First-principles data

Formula	System	Method	Remark	0 K thermochemical threshold energy [eV]
gas-phase ion-pair formation e⁻ + SiH2(NCMe) → SiH(NCMe)⁺ + H⁻ + e⁻	NCMe: acetonitrile	CCSD(T)//ωB97X-D3(BJ)	not checked against measurements	8.61